Simulation summary

GaIn2P2As (Cm, monoclinic)
functional: r²SCAN
a-axis lattice constant: 13.65 Å
lattice parameter b: 4.100 Å
cell length c: 5.837 Å
density ρ: 4.900 g/cm3
mean nearest-neighbor separation: 2.450 Å
conventional unit cell angle β: 115.2 °

SnCuO2 (C2/m, monoclinic)
functional: r2SCAN+D3(BJ)
a-axis lattice constant: 10.67 Å
lattice parameter b: 5.319 Å
cell length c: 5.402 Å
density ρ: 5.383 g/cm3
mean nearest-neighbor separation: 2.004 Å
conventional unit cell angle β: 120.4 °